La4GePTe2 (space group Imma, #74) (Imma order with 62% unlike pairs) was studied in SOGGA, where its D(E) averaged from about 0.4 eV below to about 0.4 eV above E_F equals 0.403 states/eV per atom.

Within HISS, TiRu6Ge6 (space group P6/mmm, #191) (on the lattice of TiCo6Ge6) is found to have a D(E) averaged from about 0.4 eV below to about 0.4 eV above E_F of 0.292 states/eV per atom, a near-E_F spin polarization of -12.90 % and a max. atomic spin moment m_s of 0.732 Bohr magnetons.

ZrB12 (space group Fm-3m, #225) (+2.4% biaxial strain in the (111) plane, other dimensions held) was studied in r2SCAN+rVV10, where its D(E) averaged from about 0.4 eV below to about 0.4 eV above E_F equals 0.100 states/eV per atom.

Ru3CuPtNi7 (space group Pmmm, #47) (on the lattice of Fe3CuPtNi7) was studied in r2SCAN meta-GGA, where its D(E) averaged from about 0.4 eV below to about 0.4 eV above E_F equals 1.510 states/eV per atom.

Within MS0, Pd3Te8 (space group R-3, #148) (at 8 GPa) is found to have a D(E) averaged from about 0.4 eV below to about 0.4 eV above E_F of 0.424 states/eV per atom.

NbMoSeTe3 (space group P-6m2) (-2.25% uniaxial strain along [1-100], other dimensions held) was studied in DFT-LDA, where its D(E) averaged from about 0.4 eV below to about 0.4 eV above E_F equals 0.553 states/eV per atom.

Within GFN1-xTB (tight binding), HfTi3Se8 (space group C2/m) (at 2 GPa) (remark: doubtful: it relaxed to a cell whose proportions differ from the given one's by over 8%) is found to have a D(E) averaged from about 0.4 eV below to about 0.4 eV above E_F of 1.614 states/eV per atom.

Within HISS, Mo5Ge3 (space group I4/mcm, #140) (+0.75% shear strain between [100] and [001]) is found to have a D(E) averaged from about 0.4 eV below to about 0.4 eV above E_F of 0.470 states/eV per atom.